{"compound": "monoclinic HfO2", "space_group": "P21/c", "system": "Nb on Hf's site next to Sr on Hf's site, charge -1, atom: Nb with 7 O at 1.87 to 2.29 Å, part of the defect", "method": "r2SCAN ΔSCF", "remark": "such values missed their lab check, which had only other elements", "Nb 3d BE shift referenced to the niobium-on-hafnium defect with charge +1 [eV]": -0.65, "initial-state contribution to the Nb 3d core-level shift relative to substitutional Nb on the Hf site in charge state +1 [eV]": -0.70, "final-state contribution to the Nb 3d core-level shift relative to Nb on the Hf site in charge state +1 [eV]": 0.05}